First-principles data

hexagonal lanthanum(III) oxide, Si_La-O_i associate, charge 0, spin 1/2, about C1 symmetry, nucleus: La with 8 O at 2.40 to 2.80 Å, 2.79 Å from the atom with the most spin, mean of 2 alike; HSE06 (remark: this charge is never the stable one; the isotropic part lacks core polarization); A_iso(¹³⁹La) -19.0 MHz; lanthanum-139 axial hyperfine parameter b (with A∥ = a + 2b) -1.46 MHz
o-hafnium dioxide (#29), La_Hf defect, charge +2, spin 3/2, about C1 symmetry, nucleus: La with 8 O at 2.28 to 2.95 Å, part of the defect, 4.67 Å from the atom with the most spin; r2SCAN on HSE06 geometries (remark: a lower, rearranged state exists; the ground state is unsure; the defect's images may have set the spin's place; the electron may be partly the host's own; the isotropic part lacks core polarization); A_iso(¹³⁹La) 51.9 MHz; lanthanum-139 axial hyperfine parameter b (with A∥ = a + 2b) 14.4 MHz